{"formula": "N-doped MoSi₂(110)/Si(111) interface (N on Si site)", "case": "1.95 × 10¹⁴ atoms per square centimeter", "xc": "r2SCAN", "remark": "another sort of site lies lower; the contact is strongly strained; an idealized interface; this method failed its lab check", "energy relative to the main interface site (in place of Si, in the interior of Si) [eV]": 1.59, "energy relative to the main interface site (as an interstitial, in the interior of Si) [eV]": 1.33, "energy relative to the main interface site (in place of Si, in the sixth atomic layer of Si) [eV]": 1.52, "energy relative to the main interface site (in place of Si, in the third atomic layer of Si) [eV]": 1.41, "energy relative to the main interface site (in place of Si, in the first atomic layer of Si) [eV]": 1.43, "energy relative to the main interface site (in place of Si, in the first atomic layer of MoSi2) [eV]": 0.00}
{"formula": "amorphous Dy₀.₈Be₀.₂O₁.₄/4H-SiC heterojunction", "xc": "dielectric-dependent PBE0", "remark": "a learned potential made the glass; 4f levels left out", "calculated insulator gap [eV]": 5.744}
{"formula": "SiC(110) (F4̄3m)/cubic ZnS(110)", "xc": "r²SCAN+rVV10", "work of separation [J/m²]": 1.60, "shortest distance across [Å]": 1.87, "interface dipole [eV]": 0.37}
{"formula": "P6422 TaSi2(0001) on P3121 GeO2(10-10)", "xc": "r²SCAN+rVV10 with HSE06 band edges", "remark": "this method failed a lab check: a barrier's change between two metals on one substrate", "electron barrier [eV]": 1.25, "hole barrier [eV]": 4.18}
{"formula": "largely disordered Be₃Ni/amorphous ZrO₂ stack, interfacial oxygen 4.5 nm⁻²", "xc": "r²SCAN with HSE06 band edges", "remark": "a learned potential made the glass; doubtful", "hole barrier [eV]": 4.164}
{"formula": "YNi₃ on top of GaN(0001̄)", "xc": "r2SCAN", "interface energy [J/m²]": 1.02}
{"formula": "Nb(110)–1L PdS₂ interface", "xc": "r²SCAN+rVV10", "remark": "the sheet didn't stay whole", "unrelaxed work of separation [J/m²]": 5.851, "spacing [Å]": 1.809, "work function of the contact [eV]": 4.748, "change of vacuum level on adding the sheet [eV]": 0.730}
{"formula": "WTeSe on PtS2", "xc": "r²SCAN+rVV10 with HSE06 band edges", "remark": "this method failed a lab check: barrier for holes", "hole barrier from the lower sheet into the upper [eV]": -1.464}
{"formula": "orthorhombic TiGe₂(111)/hexagonal MoTe₂(0001)", "xc": "r²SCAN+rVV10", "shortest distance across [Å]": 3.30, "interface dipole [eV]": 0.06}
{"formula": "P-4m2 Si3Ge(112) [diamond structure (110)] on F-43m SiC(110)", "xc": "r²SCAN+rVV10", "work of separation [J/m²]": 3.29, "shortest distance across [Å]": 1.88, "interface dipole [eV]": 0.18}
{"formula": "rhombohedral RbSmSe₂(101̄4)/orthorhombic Ba₅Sb₄(001)", "xc": "r²SCAN+rVV10", "work of separation [J/m²]": 0.46, "shortest distance across [Å]": 3.19, "interface dipole [eV]": 0.54}
{"formula": "Sb in place of Si at the interface of PdSi(001) on Si(111)", "case": "1.3×10¹⁴ per cm²", "xc": "r2SCAN", "remark": "an idealized interface; this method failed its lab check", "energy relative to the main interface site (in place of Si, in the interior of PdSi) [eV]": 0.81}
{"formula": "crystalline RuW/amorphous Al₂O₃ stack, interfacial oxygen 2 nm⁻²", "xc": "r2SCAN", "remark": "a learned potential made the glass; this method failed its lab check", "effective work function [eV]": 4.758}
{"formula": "PtSSe on Mo0.75W0.25Se2", "xc": "r²SCAN+rVV10", "binding energy [meV/Å²]": 15.97, "spacing [Å]": 3.532, "interface dipole [eV]": 0.034}
{"formula": "amorphous Ge₀.₈Sc₀.₂O₁.₉/GaN heterojunction", "xc": "dielectric-dependent PBE0", "remark": "a learned potential made the glass", "calculated insulator gap [eV]": 6.281}
{"formula": "cubic Cr(110)/cubic MgAl₂O₄(110)", "xc": "r²SCAN+rVV10", "remark": "this method failed a lab check: work of separation", "work of separation [J/m²]": 1.86}